Simulation summary

We ran PET-OMat-S (machine-learned potential) on GdInRh2 (I4/mmm) and found that its volume is 18.7 Å³ per atom.